Simulation summary

According to r2SCAN+rVV10, monoclinic GeAs2Te4 in C2/m has a modulus of rigidity of 23 GPa and a modulus of elasticity of 55 GPa. At the r²SCAN level, trigonal Hf2ZnS4 in P-3m1 shows a modulus of rigidity of 26 GPa and a modulus of elasticity of 68 GPa. According to r²SCAN, orthorhombic MgSrO2 in Pnma has a modulus of rigidity of 47 GPa and a modulus of elasticity of 113 GPa. At the r²SCAN level, monoclinic Ni4SiB in P21/m shows a modulus of rigidity of 70 GPa and a modulus of elasticity of 191 GPa. At the r²SCAN level, tetragonal AlGaSb2 in I-42d shows a modulus of rigidity of 34 GPa and a modulus of elasticity of 84 GPa. According to r²SCAN, trigonal In5YN6 in P31m has a modulus of rigidity of 49 GPa and a modulus of elasticity of 130 GPa. According to r²SCAN, monoclinic Zn9Cd3Tl8Te16 in P2 has a modulus of rigidity of 9 GPa and a modulus of elasticity of 24 GPa. According to r²SCAN, BaSrHgGe in P4/nmm has a modulus of rigidity of 24 GPa and a modulus of elasticity of 58 GPa.